Simulation summary

crystal	space group	functional	formation energy from the elements [eV per atom]
K₂PbBr₆	#128	r²SCAN	-1.34
TaNb₂C₃	#71	PET-OMat-S (machine-learned potential)	-0.57